DFT results

zinc cadmium oxide (Zn2CdO3) (#36) by CAM-B3LYP (remark: doubtful: it includes the strain energy of another functional's geometry) -> mixing enthalpy with respect to P63mc ZnO and P63mc CdO 4.114 meV atom⁻¹
Ru-Pt-Al compound RuPtAl2 (#123) by r²SCAN -> density of electronic states g(E) within roughly 0.2 eV on either side of the Fermi level 0.146 states/eV per atom, orientationally averaged unscreened plasma frequency 4.974 eV, intraband plasma frequency ωp (E ∥ ab) 4.842 eV, free-carrier plasma energy in the c direction 5.228 eV, direction-averaged ρλ 20.13 10⁻¹⁶ Ω m², product of resistivity and electron mean free path in the ab plane 21.42 10⁻¹⁶ Ω m²